[RPBE] Ru at the fcc Cu Σ19(331)[1-10] symmetric tilt grain boundary, one solute per 1.11 nm² of boundary area (remark: the same calculation in r2SCAN missed its lab check): E_seg,min (from a bulk Cu substitutional site, negative if bound) = -0.06 eV